- tetragonal rutile stannic oxide, Sr at the Sn position: DD-RSH-CAM Sr off-site displacement, q = +1 0.55 Å, minimum Sr–O interatomic distance in charge state 0 2.28 Å, Sr off-site displacement, q = 0 0.02 Å